LaIrIn (Pnma, orthorhombic), (210) facet by r²SCAN (remark: on (210), next to Ir and La) -> adsorption energy ΔE_ads of CH4 dissociated into neighboring fragments, calculated with r2SCAN -0.19 eV
BaHfN2 (P4/nmm), (001) surface by r²SCAN (remark: on (001), C next to Ba, H to N) -> adsorption energy ΔE_ads of CH4 dissociated into neighboring fragments, calculated with r2SCAN 0.03 eV